Within r²SCAN+rVV10, wurtzite GaN ((0001) film at -1% biaxial strain, uniform polarization reversal through the layered hexagonal structure) is found to have a spontaneous polarization (half the charge switched along c) of 138.2 μC/cm², a mean travel of the anions relative to the cations of 1.308 Å and an effective charge of an anion over its travel of -2.94 e.
Within DFT-LDA, wurtzite ZnO with Mg on 50% of the cation sites ((0001) film at 0% biaxial strain, one quasi-random Zn24Mg24O48 cell, uniform polarization reversal through the layered hexagonal structure) is found to have a spontaneous polarization (half the charge switched along c) of 82.6 μC/cm².
wz-AlN with a cation-site Gd concentration of 4.17% (zero stress, single Al₄₆Gd₂N₄₈ SQS, homogeneous polarization switching via the nonpolar h-BN-like phase) was studied in DFT-LDA, where its spontaneous polarization (half the charge switched along c) equals 132.6 μC/cm².
Within DFT-LDA, polar orthorhombic HfO₂ (space group Pca2₁) ((011)-oriented layer strained biaxially by -3%, whole-crystal polarization flip in which oxygen goes through the planes of metal atoms, by way of Pbcm) (remark: not checked against measurements) is found to have a spontaneous polarization (half the charge switched along c) of 66.0 μC/cm².
wz-Al₀.₈₃Sc₀.₁₇N with a cation-site Ga concentration of 8.33% (zero stress, single Al₃₆Sc₈Ga₄N₄₈ SQS, homogeneous polarization switching via the nonpolar h-BN-like phase) was studied in r2SCAN meta-GGA, where its spontaneous polarization (half the charge switched along c) equals 124.2 μC/cm².
wz-Ga₀.₇₅Sc₀.₂₅N with a cation-site Gd concentration of 8.33% (zero stress, single Ga₃₂Sc₁₂Gd₄N₄₈ SQS, homogeneous polarization switching via the nonpolar h-BN-like phase) was studied in DFT (PBEsol), where its spontaneous polarization (half the charge switched along c) equals 113.4 μC/cm².
Within DFT (PBEsol), wz-GaN with a cation-site Sc concentration of 33.3% ((0001)-oriented film at 0% epitaxial strain, biaxial, one Ga₃₂Sc₁₆N₄₈ special quasirandom structure, uniform switching through the hexagonal layered (h-BN-type) phase) is found to have a spontaneous polarization (half the charge switched along c) of 116.8 μC/cm².
wurtzite AlN doped with Sc (50% of all cation sites), with the dopants filling adjacent c-planes in sequence (no applied stress, Al₂₄Sc₂₄N₄₈ supercell, polarization reversed uniformly by way of the layered hexagonal phase) was studied in r2SCAN meta-GGA, where its spontaneous polarization (half the charge switched along c) equals 112.4 μC/cm².
Within DFT (PBEsol), wz-AlN with a cation-site Y concentration of 16.7% ((0001)-oriented film at -3% epitaxial strain, biaxial, one Al₄₀Y₈N₄₈ special quasirandom structure, uniform switching through the hexagonal layered (h-BN-type) phase) is found to have a spontaneous polarization (half the charge switched along c) of 135.8 μC/cm².
polar orthorhombic ZrO₂ (space group Pca2₁) ((001) orientation, +2% biaxial strain, uniform P reversal, polar ↔ spacer layer exchange) was studied in r2SCAN meta-GGA (remark: not checked against measurements), where its spontaneous polarization (half the charge switched along c) equals 42.7 μC/cm².
Within r2SCAN meta-GGA, wz-Al₀.₇₅Sc₀.₂₅N with a cation-site Y concentration of 8.33% ((0001)-oriented film at -1% epitaxial strain, biaxial, one Al₃₂Sc₁₂Y₄N₄₈ special quasirandom structure, uniform switching through the hexagonal layered (h-BN-type) phase) is found to have a spontaneous polarization (half the charge switched along c) of 115.3 μC/cm².
Within r²SCAN+rVV10, wurtzite AlN with Y on 50% of the cation sites (stress-free, one quasi-random Al24Y24N48 cell, uniform polarization reversal through the layered hexagonal structure) is found to have a spontaneous polarization (half the charge switched along c) of 83.5 μC/cm², a mean travel of the anions relative to the cations of 0.936 Å and an effective charge of an anion over its travel of -3.06 e.
Within r²SCAN+rVV10, wz-Al₀.₆₇Sc₀.₃₃N with a cation-site Ga concentration of 16.7% ((0001)-oriented film at -3% epitaxial strain, biaxial, one Al₂₄Sc₁₆Ga₈N₄₈ special quasirandom structure, uniform switching through the hexagonal layered (h-BN-type) phase) is found to have a spontaneous polarization (half the charge switched along c) of 130.3 μC/cm², a mean travel of the anions relative to the cations of 1.272 Å and an effective charge of an anion over its travel of -2.90 e.
wurtzite AlN with Sc on 16.7% of the cation sites, with the dopants filling whole columns along c (stress-free, Al40Sc8N48 cell, uniform polarization reversal through the layered hexagonal structure) was studied in DFT (PBEsol), where its spontaneous polarization (half the charge switched along c) equals 121.4 μC/cm².
Within DFT-LDA, wz-GaN with a cation-site Sc concentration of 25% ((0001)-oriented film at +2% epitaxial strain, biaxial, one Ga₃₆Sc₁₂N₄₈ special quasirandom structure, uniform switching through the hexagonal layered (h-BN-type) phase) is found to have a spontaneous polarization (half the charge switched along c) of 113.3 μC/cm².
Within r2SCAN meta-GGA, wurtzite AlN with B on 16.7% of the cation sites ((0001) film at +3% biaxial strain, one quasi-random Al40B8N48 cell, uniform polarization reversal through the layered hexagonal structure) is found to have a spontaneous polarization (half the charge switched along c) of 132.3 μC/cm².
polar orthorhombic (Pca21) Hf0.25Zr0.75O2 (stress-free, one quasi-random Zr24Hf8O64 cell, uniform polarization reversal with the polar and spacer layers swapping roles) was studied in r²SCAN+rVV10 (remark: not checked against measurements), where its spontaneous polarization (half the charge switched along c) equals 53.7 μC/cm².
polar orthorhombic Hf₀.₅Zr₀.₅O₂ (space group Pca2₁) ((111)-oriented film at +2% epitaxial strain, biaxial, one Hf₁₆Zr₁₆O₆₄ special quasirandom structure, uniform switching in which polar layers become spacers and vice versa) was studied in DFT-LDA (remark: not checked against measurements), where its spontaneous polarization (half the charge switched along c) equals 51.8 μC/cm².
wurtzite Ga0.75Sc0.25N with B on 2.08% of the cation sites (stress-free, one quasi-random Ga35Sc12BN48 cell, uniform polarization reversal through the layered hexagonal structure) was studied in r2SCAN meta-GGA, where its spontaneous polarization (half the charge switched along c) equals 121.2 μC/cm².
wurtzite Al0.75Sc0.25N with Y on 16.7% of the cation sites ((0001) film at -2% biaxial strain, one quasi-random Al28Sc12Y8N48 cell, uniform polarization reversal through the layered hexagonal structure) was studied in DFT-LDA, where its spontaneous polarization (half the charge switched along c) equals 112.2 μC/cm².
wurtzite GaN with B on 8.33% of the cation sites ((0001) film at +2% biaxial strain, one quasi-random Ga44B4N48 cell, uniform polarization reversal through the layered hexagonal structure) was studied in r²SCAN+rVV10, where its spontaneous polarization (half the charge switched along c) equals 131.1 μC/cm², its mean travel of the anions relative to the cations equals 1.198 Å and its effective charge of an anion over its travel equals -3.03 e.
wz-GaN with a cation-site Sc concentration of 8.33% ((0001)-oriented film at -1% epitaxial strain, biaxial, one Ga₄₄Sc₄N₄₈ special quasirandom structure, uniform switching through the hexagonal layered (h-BN-type) phase) was studied in r²SCAN+rVV10, where its spontaneous polarization (half the charge switched along c) equals 134.6 μC/cm², its mean travel of the anions relative to the cations equals 1.300 Å and its effective charge of an anion over its travel equals -2.94 e.
Within DFT (PBEsol), wurtzite GaN with Gd on 16.7% of the cation sites ((0001) film at -3% biaxial strain, one quasi-random Ga40Gd8N48 cell, uniform polarization reversal through the layered hexagonal structure) is found to have a spontaneous polarization (half the charge switched along c) of 134.3 μC/cm².
Within r2SCAN meta-GGA, wurtzite GaN with Y on 16.7% of the cation sites ((0001) film at -1% biaxial strain, one quasi-random Ga40Y8N48 cell, uniform polarization reversal through the layered hexagonal structure) is found to have a spontaneous polarization (half the charge switched along c) of 124.8 μC/cm².
Within DFT (PBEsol), wz-GaN with a cation-site Y concentration of 8.33% ((0001)-oriented film at +3% epitaxial strain, biaxial, one Ga₄₄Y₄N₄₈ special quasirandom structure, uniform switching through the hexagonal layered (h-BN-type) phase) is found to have a spontaneous polarization (half the charge switched along c) of 115.0 μC/cm².
wz-Al₀.₇₅Sc₀.₂₅N with a cation-site Ga concentration of 16.7% ((0001)-oriented film at -3% epitaxial strain, biaxial, one Al₂₈Sc₁₂Ga₈N₄₈ special quasirandom structure, uniform switching through the hexagonal layered (h-BN-type) phase) was studied in r²SCAN+rVV10, where its spontaneous polarization (half the charge switched along c) equals 135.6 μC/cm², its mean travel of the anions relative to the cations equals 1.288 Å and its effective charge of an anion over its travel equals -2.90 e.
Within DFT-LDA, wz-AlN with a cation-site Sc concentration of 16.7% (zero stress, single Al₄₀Sc₈N₄₈ SQS, homogeneous polarization switching via the nonpolar h-BN-like phase) is found to have a spontaneous polarization (half the charge switched along c) of 123.8 μC/cm².
Within r²SCAN+rVV10, wz-Al₀.₇₅Sc₀.₂₅N with a cation-site Gd concentration of 8.33% (zero stress, single Al₃₂Sc₁₂Gd₄N₄₈ SQS, homogeneous polarization switching via the nonpolar h-BN-like phase) is found to have a spontaneous polarization (half the charge switched along c) of 109.8 μC/cm², a mean travel of the anions relative to the cations of 1.077 Å and an effective charge of an anion over its travel of -3.00 e.
wz-AlN with a cation-site Sc concentration of 8.33% ((0001)-oriented film at -3% epitaxial strain, biaxial, one Al₄₄Sc₄N₄₈ special quasirandom structure, uniform switching through the hexagonal layered (h-BN-type) phase) was studied in DFT-LDA, where its spontaneous polarization (half the charge switched along c) equals 146.6 μC/cm².
wz-Al₀.₈₃Sc₀.₁₇N with a cation-site Gd concentration of 16.7% (zero stress, single Al₃₂Sc₈Gd₈N₄₈ SQS, homogeneous polarization switching via the nonpolar h-BN-like phase) was studied in r2SCAN meta-GGA, where its spontaneous polarization (half the charge switched along c) equals 109.0 μC/cm².
Within DFT (PBEsol), wz-Al₀.₇₅Sc₀.₂₅N with a cation-site B concentration of 8.33% (zero stress, single Al₃₂Sc₁₂B₄N₄₈ SQS, homogeneous polarization switching via the nonpolar h-BN-like phase) is found to have a spontaneous polarization (half the charge switched along c) of 121.2 μC/cm².
wurtzite AlN with Gd on 16.7% of the cation sites ((0001) film at -2% biaxial strain, one quasi-random Al40Gd8N48 cell, uniform polarization reversal through the layered hexagonal structure) was studied in r²SCAN+rVV10, where its spontaneous polarization (half the charge switched along c) equals 131.5 μC/cm², its mean travel of the anions relative to the cations equals 1.261 Å and its effective charge of an anion over its travel equals -2.92 e.